Computed values

Crystal; Symmetry; Case; Theory; Remark; Result
breaking of the Ga-O bond in a cluster model of Ga₂O₃, GaF₂(H₂O)-OGa(OH)₂(H₂O), on reaction with F⁻ in the aqueous phase; -; 3 additional explicit water molecules, 1 M etchant, pathway in which the metal first binds the incoming group; PBE0-D3(BJ)/SMD//B3LYP-D4; "this method missed its lab check; includes the metal's uptake of water; the metal may hold too few waters; forms with a further bridge, which can be much lower, were left out"; "relative Gibbs energy of the pre-reactive complex (25 °C, separated reactants as zero) -13.7 kJ/mol; G(TS1) − G(separated reactants) for Ga–F formation at 25 °C 8.3 kJ/mol; ΔG of the intermediate vs. separated reactants (bond intact, new ligand other than H2O on the metal, 25 °C) -24.5 kJ/mol; Gibbs energy at 25 °C of the second transition state, where the gallium–oxygen bond breaks, referenced to infinitely separated reactants 2.2 kJ/mol; G_rel of the product complex (25 °C, reference: infinitely separated reactants) -17.4 kJ/mol"
Si; -; Zrᵢ center, charge +1, spin 3/2, about Td symmetry, nucleus: Si with 4 Si at 2.32 to 2.47 Å and 1 Zr at 2.53 Å, 2.53 Å from the atom with the most spin, mean of 4 alike; PBEsol on HSE06 geometries; -; integrated spin magnetization in the atom's Voronoi volume 0.074 electrons
Si₀.₅Ge₀.₅(100) with each Si–Ge dimer capped by OH at Si and H at Ge, alternating sides along the row; -; etch step (*Ge)2(*GeH)Si(OH) + HF(g) + HF(g) → (*Ge)2(*GeH)SiF + HF(g) + H2O(g) (HF replacing OH, with a second HF as the proton's relay), Si site with initial bond lengths Si-O 1.66 Å and Si-Ge 2.39, 2.39, 2.46 Å, breaking the 1.66 Å bond, 1.22 nm² cell; RPBE//r2SCAN+rVV10; "r2SCAN+rVV10 missed its lab check on barriers; one random arrangement of the alloy"; "activation barrier relative to the adsorbed reactants 1.01 eV; TS energy relative to isolated reactants 0.30 eV; E(TS) − E(adsorbed products) 0.89 eV; overall energy barrier (largest increase from any state to a subsequent one, including desorption) 1.01 eV"
gas-phase dissociation Ga(MeCp) → Ga + MeCp; -; -; ωB97M-V//ωB97X-D3(BJ); not checked against measurements; bond strength (BDE, 0 K) 3.49 eV
Ta3N5; Cmcm; B on N's site, on the 4c site with 4 Ta neighbours at a mean 2.14 Å; r2SCAN with HSE06 band edges; "a charge may not be stable; a further charge may be stable"; minimum stable charge state -2 e
Ru; P6₃/mmc, no. 194; Ru monovacancy at an I₂-type intrinsic stacking fault on the (0001) plane; r2SCAN; -; relaxation volume at a bulk-like site far from the fault plane -4.1 Å³
gas-phase dissociative ionization e⁻ + Mo(NtBu)2(NH2) → Mo(NtBu)(NH2) + NtBu⁺ (rearranged) + 2 e⁻; -; -; B2GP-PLYP-D3(BJ)//ωB97X-D3(BJ); not checked against measurements; reaction threshold energy from thermochemistry at 0 K 11.22 eV
Y-substituted wurtzite Al₀.₆₇Sc₀.₃₃N (2.08% cation-site substitution); -; zero external stress, random alloy modelled by one Al₃₁Sc₁₆YN₄₈ SQS; LDA; the same calculation in r2SCAN+rVV10 missed its lab check; "ε∞,⊥ 5.44; high-frequency relative permittivity ε∞ along c 5.72"
*CH₂CNHC → *CH₂CNC + *H over Ni(111); -; -; harmonic transition-state theory on rev-vdW-DF2; this method missed its lab check on barriers; "log10(k1/s⁻¹), forward step, T = 200 °C 2.4; log10(k1/s⁻¹), forward step, T = 300 °C 4.3; log10(k1/s⁻¹), forward step, T = 400 °C 5.6; base-10 logarithm of the per-site reverse rate constant in s⁻¹ at 300 °C and unit coverages 2.4"
adsorbed CF₂ on a-Si₂N₂O with coverages of 1.7 nm⁻² NH₂, 3.4 nm⁻² OH and 3.4 nm⁻² NH; -; 0.85 intact molecules per nm²; r2SCAN+rVV10; "one small patch, and a learned potential made the glass; the surface is metastable, as it has a lower form; at best metastable, as a reacted form is lower in r2SCAN+rVV10"; "energy cost of deforming the surface to its adsorbed geometry 0.53 eV; deformation energy of the adsorbate 0.29 eV; interaction energy between the deformed adsorbate and the deformed surface -1.68 eV; nonlocal vdW term of the adsorption energy -0.17 eV; adsorption ΔZPE 0.08 eV; highest harmonic wavenumber of the adsorbate 1145 cm^-1"
wurtzite AlN doped with Si (6.25% of cation sites), charge-compensated by cation vacancies (2.08% of cation sites); -; (0001) film, in-plane biaxial strain +3%, a single quasi-random Al₄₄Si₃N₄₈ configuration; PBEsol; not checked against measurements; open-circuit longitudinal sound velocity along the c axis 9.96 km/s
initially bare AlN(10-10), after adsorbing 4.3 HF per nm²; -; removal of one surface atom as NH3(g), 0.93 nm² cell; RPBE//r2SCAN+rVV10; "not checked against measurements; an upper bound"; removal energy at the easiest site found, with any ligands taken from the surface 5.34 eV
β-Si₃N₄ (0001) facet functionalized with NH₂ at 6.0/nm² and NH at 6.0/nm²; -; "C atom (in C9H21O3Ti; bonded to H, O and 2 C; one of 3 alike) of the adsorbed product of the step N-H* + Ti(OiPr)4 → N-Ti(OiPr)3* + iPrOH, adsorbed at an areal density of 0.67/nm²"; PBEsol ΔSCF on r2SCAN+rVV10 geometries; "its lab check passed, but had no case like this; the product may have lower forms"; BE(C 1s) relative to E_vac of the surface prior to adsorption (single-line experimental calibration) 290.79 eV
initially bare Al(111), after adsorbing 7.3 N per nm²; -; 0.83 nm² cell; r2SCAN+rVV10; "a rebuilt layer, which a real surface needn't reach; from a provisional projection"; "⟨ICOHP⟩ of N–Al bonds, added N bound to 3 Al -6.60 eV; mean N-Al bond order (ICOBI) for added N bonded to 3 Al 0.79"
fluorosilicate glass (SiOF) with 7% F (modelled as Si36F8O68); -; reaction Si-O + H2 → Si-H + H-O of one molecule with one Si-O bond, at one 1.62 Å bond picked as typical, with the attacked Si bonded to 4 O, and the leaving O to 2 Si at an angle of 128° to the bond; PBE0-D3(BJ) on r2SCAN+rVV10 geometries; the glass is a bond-switching model; "theoretical Eg (Γ point, unreacted cell without the molecule) 8.47 eV; theoretical Γ-point electronic gap of the cell in the initial state (molecule in place, not yet reacted) 8.52 eV; theoretical Γ-point band gap of the product supercell 8.10 eV"
nitrided Ge(001)/GeO₂ stack; -; model's only Ge atom bonded to three O and one H in the amorphous GeO2 in a stack; PBEsol on HSE06 geometries; "atoms' shifts narrowly missed their lab check; one small model of the interface; includes this model's interface dipole"; initial-state Ge 2p binding-energy shift (relative to the mean line inside the Ge) -0.14 eV